Calculated properties

orthorhombic Co2 Ni3 Pd2 (#44), (100) surface, 3.9 Å film | PBEsol+DMFT | highest long-lived on-site d-electron moment in the paramagnetic (PM) phase 1.875 μB | largest instantaneous d-shell moment m_inst 1.969 μB